DFT results

According to HSE, Nb3Ti2Mo2 in R-3m (on the lattice of Nb3W2Mo2) has a theoretical band gap of 0.00 eV.